First-principles data

Mn3FePt4 (P2/m, monoclinic) by PET-OMat-S (machine-learned potential) -> arithmetic mean of the Voigt and Reuss shear moduli 75.20 GPa, E_Hill 195.5 GPa, VRH Poisson's ratio 0.300, polycrystalline P-wave velocity 4.314 km/s, transverse acoustic velocity v_T in polycrystalline form 2.306 km/s, Debye temperature from elastic wave velocities 313.1 K
CoNiSn (F-43m) by PET-OMat-S (machine-learned potential) (remark: not the ground state) -> arithmetic mean of the Voigt and Reuss shear moduli 24.58 GPa, E_Hill 68.96 GPa, C11 149.0 GPa, C12 103.2 GPa, C44 25.76 GPa, VRH Poisson's ratio 0.403
C5H8BrIN2OSe (P-1, triclinic) by rVV10 -> arithmetic mean of the Voigt and Reuss shear moduli 5.61 GPa, E_Hill 14.92 GPa, VRH Poisson's ratio 0.330
Al3Sc2In2N7 (I4/mmm, tetragonal) by PET-OMat-S (machine-learned potential) -> arithmetic mean of the Voigt and Reuss shear moduli 125.4 GPa, E_Hill 306.9 GPa, C11 393.4 GPa, C12 42.68 GPa, C13 123.5 GPa, C33 297.4 GPa
YCrCo6 (P4/mmm, tetragonal) by DFT-PBEsol (remark: doubtful) -> arithmetic mean of the Voigt and Reuss shear moduli 77.68 GPa, E_Hill 203.2 GPa, C11 251.1 GPa, C12 138.0 GPa, C13 138.4 GPa, C33 251.8 GPa
CaPdGe (P2_1/c, monoclinic) by MACE-MPA-0 (machine-learned potential) -> arithmetic mean of the Voigt and Reuss shear moduli 26.46 GPa, E_Hill 68.76 GPa, VRH Poisson's ratio 0.299, polycrystalline P-wave velocity 3.991 km/s, transverse acoustic velocity v_T in polycrystalline form 2.135 km/s, Debye temperature from elastic wave velocities 257.8 K
ordered Zn0.5Cd0.5O2 (P2_1/c, monoclinic) by DFT-PBEsol -> arithmetic mean of the Voigt and Reuss shear moduli 49.33 GPa, E_Hill 132.2 GPa, VRH Poisson's ratio 0.340, polycrystalline P-wave velocity 5.780 km/s, transverse acoustic velocity v_T in polycrystalline form 2.846 km/s
Ba2ZnWO6 (Fm-3m) by DFT-PBEsol -> arithmetic mean of the Voigt and Reuss shear moduli 62.58 GPa, E_Hill 163.9 GPa, C11 197.6 GPa, C12 116.1 GPa, C44 83.45 GPa
LiCu3 (Pm-3m, cubic) by PET-MAD-S 1.6 (machine-learned potential) -> arithmetic mean of the Voigt and Reuss shear moduli 38.07 GPa, E_Hill 101.3 GPa, C11 122.3 GPa, C12 88.24 GPa, C44 64.70 GPa, VRH Poisson's ratio 0.331
Ag2CaSiS4 (Pmn2_1, orthorhombic) by PET-OMAD-S (machine-learned potential) -> arithmetic mean of the Voigt and Reuss shear moduli 9.87 GPa, E_Hill 27.74 GPa, VRH Poisson's ratio 0.405, polycrystalline P-wave velocity 4.017 km/s, transverse acoustic velocity v_T in polycrystalline form 1.605 km/s, Debye temperature from elastic wave velocities 192.2 K
AlPTe2Se2 (P1, triclinic) by DFT-r2SCAN -> arithmetic mean of the Voigt and Reuss shear moduli 11.76 GPa, E_Hill 29.09 GPa, VRH Poisson's ratio 0.236, polycrystalline P-wave velocity 2.829 km/s, transverse acoustic velocity v_T in polycrystalline form 1.662 km/s
Hf5WCo4 (P4/mmm, tetragonal) by PET-OMat-S (machine-learned potential) -> arithmetic mean of the Voigt and Reuss shear moduli 59.00 GPa, E_Hill 156.8 GPa, C11 237.0 GPa, C12 133.3 GPa, C13 106.4 GPa, C33 213.3 GPa